perturbation theory (r2SCAN) run on K2PbUO6 (space group No. 225), temperature: 900, bands: hse06, carriers: electrons, doping: 19 finished: electronic permittivity, as AMSET was given it = 5.1